Simulation summary

ZnZrNb$_2$O$_8$ [#3] | DFT-r2SCAN | mean Bader charge (Zn): 1.43 e | mean Bader charge (Zr): 2.73 e | mean Bader charge (Nb): 2.87 e | mean Bader charge (O): -1.24 e